Calculated properties

oxygen interstitial close to the amorphous SiO<sub>2</sub>/amorphous InGaZnO<sub>4</sub> interface, distance 5.1 Å into a-InGaZnO<sub>4</sub> from interface 1, bonding: 1 O (q = +2), 1 Ga + 1 In + 1 Zn (q = 0) by HSE (remark: one site in one model; a metastable level; the glass itself may hold the carrier; includes a wider rearrangement of the stack; not converged with the cell's size; its depth differs with its charge; this method missed its lab check) => transition level above valence band of amorphous InGaZnO4 (+2/+1) 1.89 eV, transition level below conduction band of amorphous InGaZnO4 (+2/+1) 0.73 eV, transition level above valence band of amorphous SiO2 (+2/+1) 2.26 eV, transition level below conduction band of amorphous SiO2 (+2/+1) 5.21 eV